PbZn2Br6 in C2/c was studied in r2SCAN+rVV10, where its normalized first moment of the occupied Br 4p projected density of states about the VBM equals -1.79 eV.